crystal; space group; case; functional; remark; result
NbAl3; I4/mmm; Si on Nb's site, rich limits set by the pure elements or spontaneous vacancies, ignoring other compounds; PBEsol on r2SCAN geometries; not checked against measurements; "heat of solution of bulk silicon at the Nb-rich limit 3.75 eV; heat of solution of bulk silicon at the Al-rich limit 2.05 eV"
MoP; No. 187; Fe atom occupying a P lattice site; PBEsol on r2SCAN geometries; not checked against measurements; solution energy of Fe relative to bulk Fe and bulk P 3.37 eV
IrSi; No. 62; Al atom occupying an Ir lattice site; PBEsol on r2SCAN geometries; not checked against measurements; solution energy of Al relative to bulk Al and bulk Ir 0.55 eV
added Sn atom in a-Ni₆₀Nb₄₀; -; initial guess: largest voids, structure relaxed, mean across sites; r²SCAN; "not checked against measurements; a learned potential made the glass"; formation energy in the Sn-rich limit (bulk Sn reference) 0.44 eV
Mo₂C; No. 60; Li atom occupying a Mo lattice site, chemical potentials bounded by the elemental phases or spontaneous vacancy formation, competing compounds not considered; optB86b-vdW on r2SCAN geometries; not checked against measurements; "heat of solution of bulk lithium at the Mo-rich limit 0.80 eV; heat of solution of bulk lithium at the C-rich limit 0.52 eV"
W₂C; No. 162; Li atom occupying a W lattice site; PBEsol on r2SCAN geometries; not checked against measurements; solution energy of Li relative to bulk Li and bulk W 0.10 eV
added Mg atom in a-WO₃; -; total charge +2, EF halfway between the band edges, sample mean over cells with the metal at each cell's lowest-energy site; r2SCAN+rVV10 on r2SCAN geometries; "not checked against measurements; a learned potential made the glass"; "formation energy in the Mg-rich limit (bulk Mg reference) -6.77 eV; dissolution energy with respect to a free Mg atom -8.58 eV"
WN; No. 221; Ir interstitial; optB86b-vdW on r2SCAN geometries; "not checked against measurements; it pushes an atom of W off its site"; Ir defect formation energy (reference: elemental bulk Ir) 2.71 eV
AlMo₃; No. 223; Cu atom occupying an Al lattice site; r²SCAN; not checked against measurements; solution energy of Cu relative to bulk Cu and bulk Al 1.47 eV
Al₃Ru₂; No. 139; Ti atom occupying an Al lattice site, most stable of the symmetry-inequivalent sites; PBEsol on r2SCAN geometries; not checked against measurements; solution energy of Ti relative to bulk Ti and bulk Al -0.45 eV
added Ir atom in a-GeO₂; -; total charge +3, EF halfway between the band edges, sample mean over cells with the metal at each cell's lowest-energy site; HSE06 on r2SCAN geometries; "not checked against measurements; a learned potential made the glass"; dissolution energy with respect to a free Ir atom -2.30 eV
Ta₄N₅; No. 87; Sn interstitial; PBEsol on r2SCAN geometries; not checked against measurements; Sn defect formation energy (reference: elemental bulk Sn) 5.39 eV